DFT results

At the optB88-vdW level, CoVSi (space group P63mc, #186) shows a computed band-gap energy of 0.0 eV.
According to PET-OMat-S (machine-learned potential), MgLa6Sn (space group P4/mmm) has a B0 of 32 GPa.
According to PBEsol+DMFT, chromium pentafluoride (space group Pbcm, #57) has a largest paramagnetic-state d-shell local moment at long times of 1.002 μB and a max. d-shell μ_inst of 1.678 μB.
At the PET-MAD-S 1.6 (machine-learned potential) level, InAg2Sr2 (space group P4/mbm, #127) shows a V/N of 29 Å3/atom.
At the DFT (PBEsol) level, Mo2NbTaC4 (space group Cm, #8) shows a V/N of 11 Å3/atom.
According to WC, the (010) surface of KAuSe (space group Cmcm) (12.2 Å film) has an ionization potential (IP) of 4.4 eV.
At the DFT-LDA level, GaInS3 (space group Cmc21, #36) shows a formation enthalpy of -0.7 eV/atom.
According to PET-MAD-S 1.6 (machine-learned potential), the (11-20) surface of CaCdPH (space group P63mc) (4.2 Å film) has a surface formation energy of 0.7 J/m².
According to hybrid DFT (HSE06), a neutral vacant Sr site (10-fold site) in SRO (space group C2221, #20) (40-atom cell, from the pure elements) (remark: doubtful: it includes the strain energy of another functional's geometry) has a formation energy E_f of 6.8 eV.
At the MACE-MPA-0 (machine-learned potential) level, Cu4Pt2Co (space group Immm, #71) shows a V/N of 13 Å3/atom.
At the hybrid DFT (HSE06) level, a (001) slab of WLa2N4 (space group Fddd, #70) (16.4 Å film) shows a computed direct gap Eg,dir of 2.139 eV.
According to PET-OMat-S+D3(BJ) (machine-learned potential), the (100) surface of MgTe (space group P42/mnm) (3.9 Å film) has a surface formation energy of 0.4 J/m².
According to DFT (r2SCAN), neutral Ga on the N site (1-fold site) in Ga5N2P2Sb (space group Cm, #8) (30-atom cell, from the pure elements) (remark: doubtful: a label or description may not fit the structure that was computed) has a formation energy E_f of 0.3 eV.
At the DFT (r2SCAN) level, a (100) slab of Sn5Se5S (space group C2/m, #12) (12.2 Å film) shows a DOS near EF (about ±0.2 eV) of 0.497 states/eV per atom.
At the PBEsol+DMFT level, Cu2Sb-type MnAlGe (space group P4/nmm) shows a largest paramagnetic-state d-shell local moment at long times of 1.794 μB and a max. d-shell μ_inst of 2.481 μB.
According to OFR2, neutral Sr on the Au site in AuPt3Sr2As4 (space group P-4m2, #115) (40-atom cell) has a DOS near EF (about ±0.4 eV) of 0.357 states/eV per atom.
At the hybrid DFT (HSE06) level, a (110) film of PdAl (about 10 Å thick, with In for the outermost Al) shows a computed band-gap energy of 0.0 eV.
According to HSE06+D3, a two-dimensional crystal of Li2TeI6 (space group R-3, #148) (1 layer) has a computed band-gap energy of 2.9 eV.
At the HISS level, a neutral Cu interstitial in Zn3Mg2S4Te (space group Cm, #8) (30-atom cell) shows a computed maximum gap around the Fermi energy of 0.579 eV, a total magnetic moment per cell of 1 μB and a maximum atom-resolved spin moment of 0.066 μB.
According to PET-OMat-S (machine-learned potential), Au2HgSiSTe2Se (space group Cm) (remark: doubtful: the cell and its end members may not have kept one structure) has a formation energy referenced to the Cm phases of Au2HgSiSSe3 and Au2HgSiSTe3 of 4.721 meV atom⁻¹.
At the PET-OMAD-S (machine-learned potential) level, MgBaGe (space group P4/nmm, #129) shows a B0 of 32 GPa.
According to hybrid DFT (HSE06), Sb substituting for P in LiBaPO4 (space group Cc) (1 in 6) has a computed maximum gap around the Fermi energy of 5.212 eV and a computed energy of the lowest unoccupied state relative to the highest occupied state of 5.212 eV.
According to DFT (PBEsol), Cd5HgS4Te2 (space group P1) has a computed energy of the lowest unoccupied state relative to the highest occupied state of 0.000 eV.
At the DFT (PBEsol) level, a (100) slab of MnCu2SiS4 (space group I-42m, #121) (5.3 Å film) shows an ionization potential (IP) of 5.1 eV.